## wurtzite AlN in P63mc, Si on Al's site next to a vacancy of Al, charge +1, spin 3/2, about C1 symmetry, nucleus: Al with 4 N at 1.87 to 1.89 Å, 4.64 Å from the atom with the most spin
DD-PBE0 on HSE06 geometries results
remark: the ground state is unsure
aluminum-27 nuclear quadrupole coupling eQV_zz/h: 3.63 MHz
spin-up minus spin-down electron count in the atom's Voronoi cell: 0.000 electrons